Calculated properties

When SiH3N(CH3)2* splitting into N(CH3)2* and SiH3* on the (112) facet of tetragonal WSi2, Si-terminated, with 9.6 CO per nm² preadsorbed (cell cross-section 1.24 nm^2) is calculated with rev-vdW-DF2 (remark: the layer has a lower arrangement that the search missed; the surface itself rearranges; counts from the reactant's rearranged layer; the top may be too high, as its layer is in a higher form than the reactant's; the search may have missed a lower arrangement of the layer; may include a further rebuilding of the surface; the layer is metastable), the N-Si separation at the saddle point for the dissociating bond is 2.17 Å, the absolute value of the transition-state imaginary frequency, frozen slab is 158 cm⁻¹, the transition-state net Bader charge of the adsorbate is -0.22 e and the zero-point energy correction to the forward activation energy is 0.02 eV.